First-principles data

crystal	symmetry	case	theory	remark	⁶⁷Zn Fermi contact parameter a [MHz]	Zn-67 anisotropic HFCC A_dip (A∥ = A_iso + 2A_dip) [MHz]
wurtzite ZnO	P63mc	Sb on Zn's site, charge +2, spin 1/2, about C3v symmetry, nucleus: Zn with 4 O at 1.93 to 2.09 Å, 3.35 Å from the atom with the most spin, mean of 3 alike	PBEsol on HSE06 geometries	this charge is never the stable one; the isotropic part lacks core polarization	1.02	0.37